Within r²SCAN, DyFeAl₄ [Pmma] (remark: 4f moments left out) is found to have a magnetization M of 0.00 μB/atom.

Y2MnAl3 [R-3m] was studied in PBEsol, where its magnetization M equals 0.48 μB/atom.